Calculated properties

We ran r2SCAN+rVV10 on BiCdBa2As (space group #36) and found that its minimum cadmium–arsenic bond distance d_min is 2.79 Å, its minimum cadmium–bismuth bond distance d_min is 3.10 Å and its minimum barium–arsenic bond distance d_min is 3.19 Å.